Calculated properties

When the (11-21) surface of ScNiIn (P-62m) (no spin) is calculated with DFT-LDA, the surface formation energy is 1.46 J m-2. We ran r2SCAN meta-GGA on the (1 0 -1) ordered Cs3In0.5Ga0.5Sb2 surface (P2_1/m) and found that its surface formation energy is 0.13 J m-2. When the (1 0 0) Na2CaMg3Al2S8 surface (P1) is calculated with r2SCAN meta-GGA, the surface formation energy is 0.55 J m-2. We ran r2SCAN+rVV10 on the (1 1 -2) ordered FeSe1.5S0.5 surface (P2_1) (no spin) (remark: may be polar) and found that its surface formation energy is 1.38 J m-2. When the (1 0 0) Cs4BiSb3 surface (P2_1) is calculated with r2SCAN meta-GGA, the surface formation energy is 0.16 J m-2. When the (1 1 0) FeZn surface (P4/mmm) is calculated with r2SCAN meta-GGA, the surface formation energy is 1.85 J m-2. When the (0 1 0) ordered Ga0.5Al0.5SiAs surface (Pmn2_1) is calculated with r2SCAN+rVV10, the surface formation energy is 0.85 J m-2. When the (0001) Ga2PSe surface (P-3m1) is calculated with r2SCAN+rVV10, the surface formation energy is 0.13 J m-2.